Calculated properties

Calculations on ordered Sc0.5In0.5N (space group Cmmm) with PET-OMat-S (machine-learned potential) yield a bulk modulus of 178 GPa.